Simulation summary

According to r²SCAN+rVV10, Mg1 S2 Sn1 [P6_3mc, No. 186] (remark: without LO-TO splitting) has a highest Γ-point phonon frequency of 378 cm-1.
At the EAM (force field) level, D022 TaPd3 [I4/mmm, No. 139] (uniaxial strain ε = +1.2% along [100]) (remark: without LO-TO splitting) shows a highest Γ-point phonon frequency of 191 cm-1.
At the DFT (PBEsol) level, chalcopyrite zinc tin phosphide (biaxially strained by -1% in the (001) plane) (remark: without LO-TO splitting) shows a highest Γ-point phonon frequency of 355 cm-1.
According to DFT (PBEsol), Ca1 Ir1 Pd1 [Imma, No. 74] (remark: without LO-TO splitting) has a highest Γ-point phonon frequency of 252 cm-1.
According to DFT (PBEsol), Al1 As3 Ga1 In1 [Cm, No. 8] (remark: without LO-TO splitting) has a highest Γ-point phonon frequency of 347 cm-1.
At the PET-OMat-S (machine-learned potential) level, chalcopyrite copper aluminum ditelluride ((001) biaxial strain, ε∥ = -2.4%, ε⊥ = 0) (remark: without LO-TO splitting) shows a highest Γ-point phonon frequency of 330 cm-1.
At the DFT (PBEsol) level, KRbAg2ZrTe4 [P2] (remark: without LO-TO splitting) shows a highest Γ-point phonon frequency of 232 cm-1.
According to PET-OMat-S (machine-learned potential), Li2 Mg1 Se2 Sn1 Te2 [C2, No. 5] (remark: without LO-TO splitting) has a highest Γ-point phonon frequency of 339 cm-1.
At the r2SCAN meta-GGA level, ordered Cd0.2Zn0.8Te [R3m, No. 160] (remark: without LO-TO splitting) shows a highest Γ-point phonon frequency of 196 cm-1.
At the PET-OMat-S (machine-learned potential) level, Al1 Nb1 Ta1 [I4mm, No. 107] (remark: without LO-TO splitting) shows a highest Γ-point phonon frequency of 307 cm-1.
At the r2SCAN meta-GGA level, In1 Li1 S1 Se1 [I2_12_12_1, No. 24] (remark: without LO-TO splitting) shows a highest Γ-point phonon frequency of 356 cm-1.
At the CHGNet 0.3.0 (machine-learned potential) level, Al1 F5 Mn1 [Immm, No. 71] (biaxially strained by +2.4% in the (100) plane) (remark: without LO-TO splitting) shows a highest Γ-point phonon frequency of 616 cm-1.
At the HISS level, BeGaB [F-43m] (remark: without LO-TO splitting) shows a highest Γ-point phonon frequency of 474 cm-1.
At the PET-OMAD-S (machine-learned potential) level, InGa2NAs2 [Imm2] (+1.12% shear strain between [100] and [001]) (remark: without LO-TO splitting) shows a highest Γ-point phonon frequency of 435 cm-1.
According to PET-MAD-S 1.6 (machine-learned potential), Hf2 Mo1 Pd1 [P4/mmm, No. 123] (remark: without LO-TO splitting) has a highest Γ-point phonon frequency of 210 cm-1.
According to HSE06 hybrid DFT, Cu1 Nb1 Ni6 [Cmmm, No. 65] (remark: without LO-TO splitting) has a highest Γ-point phonon frequency of 268 cm-1.